DFT results

Task: estimate the r²SCAN+rVV10 result for a surface W atom (bonded to 10 W, and to N of the adsorbate; 0.1 Å above the adsorbate-free surface's top heavy atom; one of 4 alike) beside the adsorbed product of the step N2H4 → NH2* + NH2* (N2H4 dissociates at its N-N bond) on clean W(110) (coverage = 0.88/nm2) (remark: the product may have lower forms).
Answer: shortest bond length W-W 2.67 Å, longest bond length W-W 3.24 Å and bond length W-N (to the adsorbate) 2.17 Å